r2SCAN+rVV10 gives a surface Ru atom (bonded to H, O and 9 Ru, and to C of the adsorbate; 1.1 Å below the adsorbate-free surface's top heavy atom) beside the adsorbed product of the step Ru(EtCp)2 → C14H17Ru* + H* (Ru(EtCp)2 dissociates at a C-H bond of an ethyl's CH3) on O(2×2)/Ru(0001) surface with hcp-site O at 1/4 ML coverage (adsorption density 0.99 nm⁻²) (remark: the product may have lower forms) a length of the Ru–H bond of 1.95 Å, a length of the Ru–O bond of 2.05 Å, a min. Ru-Ru bond distance of 2.54 Å, a longest Ru-Ru bond distance of 2.85 Å and a distance from surface Ru to the bonded C atom of the adsorbate of 2.53 Å.
ωB97X-D3(BJ) predicts that the gas-phase encounter complex of SiCl3(CH2CH2CH3) and Si(OH)(OSiH3)3 leading to SiCl2(OH)(CH2CH2CH3) and SiCl(OSiH3)3 (singlet; second reactant: a molecular model of a lone silanol; surface modeled: silica) has a length of the Si–Cl bond that is cleaved in the reaction of 2.04 Å, a MBO(Si–Cl) for the bond broken during the reaction of 1.15, a length of the Si–O bond that is cleaved in the reaction of 1.64 Å, a MBO(Si–O) for the bond broken during the reaction of 1.26, a d(Si–O) for the bond formed by the reaction of 3.56 Å and a Mayer bond index of the Si-O bond that the reaction creates of 0.03.
r2SCAN with HSE06 band edges predicts that a Ca atom occupying a Mg lattice site in MgO has an only stable charge state of 0.00 e.
r²SCAN gives an O atom (bonded to 4 In at 2.12 to 2.34 Å) in amorphous 10:1:1 indium-gallium-zinc oxide (undefected host, quenched structure no. 4) (remark: such values missed their lab check; a learned potential made the glass) a ¹⁷O C_Q of 2.40 MHz and an asymmetry ηQ of the quadrupole coupling tensor of 0.83.
HSE06 (partly with r2SCAN force constants) + T-matrix and Boltzmann transport gives a P atom occupying an Al lattice site in sapphire (Al2O3) (neutral defects, 1 × 10²⁰ cm⁻³, directionally averaged) (remark: the same calculation in r2SCAN missed its lab check) a lattice contribution to thermal conductivity at room temperature including boundary scattering with Lb = 20 nm of 10.7 W/m-K, a lattice contribution to thermal conductivity at room temperature including boundary scattering with Lb = 100 nm of 17.1 W/m-K and a lattice contribution to thermal conductivity at room temperature including boundary scattering with Lb = 1000 nm of 25.2 W/m-K.
r²SCAN predicts that vacancy-mediated Ag diffusion in CoSi2 (Fm-3m) (substitutional on the Si site, paired with V_Si) (remark: this method missed its lab check; a structure wasn't relaxed in its final electronic state; an upper bound) has a diffusion activation energy at constant vacancy concentration of 0.82 eV.
CCSD(T)//ωB97X-D3(BJ) gives gaseous CrI3 (name: chromium triiodide) (remark: not checked against measurements) an ionization energy (adiabatic, cation rearranged) of 8.98 eV and an EA_ad of 3.97 eV.
PBE0-D3(BJ)//ωB97X-D3(BJ) predicts that gaseous SiMe(OEt) (name: ethoxo(methyl)silicon) (remark: not checked against measurements; more diffuse functions might bind the anion more; the ion is at best metastable) has an EA_ad of 0.22 eV and a vertical detachment energy of the anion of 0.34 eV.
r2SCAN+rVV10 predicts that tetragonal (P42/nmc) Hf0.5Zr0.5O2:Ga with Ga at a cation-site fraction of 12.5% and compensating V_O at an O-site fraction of 3.12% (Hf14Zr14Ga4O62 SQS supercell, one configuration, matched to the polar phase's (001) plane at -2% biaxial strain, own lowest-energy orientation) (remark: the tetragonal cell is distorted, and is tetragonal only on average) has a mean qB(Ga) of 1.98 e, a mean qB(Hf) of 2.72 e, a mean qB(Zr) of 2.69 e and a mean qB(O) of -1.35 e.
PBEsol on rescaled r2SCAN geometries predicts that O migration by the interstitial mechanism in NiAl (Pm-3m) (remark: not checked against measurements) has a 3D migration energy barrier Em without zero-point correction of 0.12 eV and a 3D diffusion barrier with r2SCAN zero-point correction of 0.09 eV.
PBEsol predicts that wurtzite-type ZnO with sodium substituted on 4.17% and indium on 4.17% of the cation sites (stress-free, Zn44Na2In2O48 SQS supercell, one configuration) (remark: the same calculation in HSE06 missed its lab check) has a theoretical VBM–CBM gap (counting any defect levels) of 0.62 eV.
r²SCAN gives C migration by the interstitial mechanism in Ni2Al3 (P-3m1) (at the highest saddle for diffusion within the (001) plane, C next to 2 Al and 2 Ni) (remark: rough, from a coarse k-mesh) an Ω_rel of 6.3 Å³.